RhPt2Bi3 (space group P3m1), spin polarization neglected | r²SCAN+D4 | mean atomic volume 23.3 A^3/atom
Y4C4I3Br (space group Cm) | r²SCAN+rVV10 | mean atomic volume 23.8 A^3/atom